Calculated properties

## AgCuIn in I4/mmm, no. 139
GGA-PBEsol results
frequency of the lowest Γ-point optical mode (negative values denote imaginary frequencies): 61.92 1/cm

## Ni2Ag3Cu2 in C2/m
GGA-PBEsol results
ΔE<sub>f</sub>: 0.15 eV atom⁻¹

## MgZn<sub>4</sub>S<sub>2</sub>Se<sub>3</sub> in R3m, no. 160
GGA-PBEsol results
harmonic average of the effective mass of holes over crystal directions: 0.319 mₑ

## MoNi<sub>7</sub> in P-6m2, no. 187, ε<sub>biax</sub> = +0.5% in the (0001) plane
GGA-PBEsol results
density of states within about 0.2 eV of the Fermi energy: 1.164 states/eV per atom
energy relative to the unstrained structure: 0.700 meV atom⁻¹
mean in-plane normal stress in the tension-positive convention: 2.219 GPa